DFT results

crystal, space group, system, functional, remark, result, experiment
hexagonal diamond Sn, No. 194, "(0001) surface plane, slab thickness 11.6 Å, H-passivated", RPBE, doubtful, work function φ 4.44 eV, -
ordered K2.5Na0.5SbO4, No. 3, -, GGA-PBEsol, -, mean K–neighbor distance (2 nearest neighbors) 2.596 Å; mean Na–neighbor distance (2 nearest neighbors) 2.235 Å, -
NbMoN2, Pmm2, "neutral N vacancy (next to 2 Mo and 4 Nb), 32-atom cell, from the pure elements", SevenNet-0 (machine-learned potential), -, formation enthalpy 1.99 eV, -
ordered W0.5Mo0.5Se1.75Te0.25, No. 6, "freestanding sheet, N = 2 layers", HSEsol, -, calculated bandgap energy 1.62 eV, -
ordered VMo0.5W0.5O4, No. 1, -, revPBE, -, DOS near EF (about ±0.4 eV) 0.461 states/eV per atom; spin polarisation in the vicinity of the Fermi level 42.36 %; highest spin moment of any atom 1.662 Bohr magnetons, -
D022-Ga3Ti, No. 139, "(100) surface plane, film 3.7 angstroms in thickness", PET-OMat-S (machine-learned potential), -, specific surface energy 1.28 J m⁻², -
LuPdIn, P31m, -, GGA-PBEsol, -, DOS near EF (about ±0.4 eV) 0.575 states/eV per atom, -
BN, No. 187, "freestanding sheet, N = 2 layers", HSE06@PBE, doubtful, ionization potential (IP) 6.69 eV, -
LaY3O6, P3m1, "(11-20) surface, 7.4 Å film", r²SCAN+rVV10, -, calculated bandgap energy 3.20 eV, -
Ge5Si, Imm2, "(010) surface, 12.1 Å film, hydrogen-capped", LDA, -, electron affinity χ 3.71 eV, -
Cs2SnBr3Cl3, Fmm2, -, GGA-PBEsol, -, arithmetic mean of the Voigt and Reuss shear moduli 6.19 GPa; VRH Young's modulus 15.64 GPa; highest zone-center phonon frequency of the computed cell 282.2 cm-1; alloy formation enthalpy from the Fm-3m parent compounds Cs2SnCl6 and Cs2SnBr6 4.062 meV atom⁻¹; Poisson's ratio (Voigt–Reuss–Hill average) 0.263; longitudinal sound velocity vl (polycrystalline) 2.175 km s⁻¹, -
Ru, -, -, RPBE, -, calculated bandgap energy 0.00 eV, "band gap 0 eV (hexagonal, a metal, no gap)"
O5Ta2, No. 65, "(010) surface plane, film 19.5 angstroms in thickness", HSE06@PBE, -, ionization potential (IP) 6.82 eV, -
In3Ga3S2Se4, Cm, "sheet, 1 layer", SevenNet-l3i5+D3(BJ) (machine-learned potential), -, ΔHf -0.49 eV/atom, -
GaN5Sc3Y, No. 8, -, GGA-PBEsol, -, cell volume per atom 11.6 Å3/atom, -
Ge4SnSiN8, Pm, -, GGA-PBEsol, -, alloy formation enthalpy from the P21/m parent compounds Ge2SiN4 and Ge2SnN4 38.21 meV atom⁻¹, -